Calculated properties

Task: estimate the r2SCAN+rVV10 result for Pd(111) on ZnF2(110) (rutile structure) (remark: this method failed a lab check: a work of adhesion's change between two substrates).
Answer: interfacial cleavage energy 0.73 J/m2, min(W_sep, 2γ_metal) 0.73 J/m2 and contact angle 128 degrees

Task: estimate the r2SCAN+rVV10 result for R-3m Sb2Te3(0001) on P21/m ZrSe3(001).
Answer: work of separation (WoS) 0.30 J/m2, shortest film–substrate distance 3.81 Å and interface dipole -0.08 eV

Q: What does r2SCAN+rVV10 give for Au(001) on Ta2B(101) (CuAl2 structure)?
A: The interfacial cleavage energy is 3.73 J/m2, the min(W_sep, 2γ_metal) is 2.79 J/m2, the contact angle is 0 degrees and the separation between the metal and substrate slabs is 1.82 Å.

Q: What does r2SCAN+rVV10 give for W(110) on Ti-ended Ti3SiC2(0001) (312 MAX structure)?
A: The interfacial cleavage energy is 5.16 J/m2, the min(W_sep, 2γ_metal) is 5.16 J/m2, the contact angle is 71 degrees and the separation between the metal and substrate slabs is 2.45 Å.

Task: estimate the r2SCAN+rVV10 result for a film of BaMg2Bi2(0001) on RuP2(101).
Answer: work of separation (WoS) 1.40 J/m2, shortest film–substrate distance 2.52 Å and interface dipole -1.47 eV

Task: estimate the r2SCAN+rVV10 result for Sr(111) on SrO-ended SrTiO3(001) (cubic perovskite structure) (remark: this method failed its lab check).
Answer: interfacial cleavage energy 0.89 J/m2, min(W_sep, 2γ_metal) 0.86 J/m2 and contact angle 0 degrees

Q: What does r2SCAN+rVV10 give for a film of ScB2(10-11) on Ru7B3(10-10)?
A: The work of separation (WoS) is 4.33 J/m2, the shortest film–substrate distance is 1.80 Å and the contact potential across the interface is -0.99 eV.

Task: estimate the r2SCAN+rVV10 result for a film of RbLaO2(0001) on CaMg2As2(0001).
Answer: work of separation (WoS) 0.18 J/m2, shortest film–substrate distance 3.61 Å and interface dipole -0.73 eV

Task: estimate the r2SCAN+rVV10 result for a film of MoC(11-20) on CaMgC2O6(10-11) (remark: this method failed a lab check: work of separation).
Answer: work of separation (WoS) 0.82 J/m2

Task: estimate the r2SCAN+rVV10 result for a film of ThTe(110) on MoN(10-10).
Answer: work of separation (WoS) 3.13 J/m2, shortest film–substrate distance 2.17 Å and contact potential across the interface -1.74 eV

Q: What does r2SCAN+rVV10 give for a film of InGaN2(010) [wurtzite (10-10)] on Ba3P4(110)?
A: The work of separation (WoS) is 1.52 J/m2 and the shortest film–substrate distance is 1.79 Å.

Q: What does r2SCAN+rVV10 give for a film of BaAl2O4(0001) on HfSe3(001)?
A: The work of separation (WoS) is 0.38 J/m2, the shortest film–substrate distance is 2.73 Å and the interface dipole is 0.59 eV.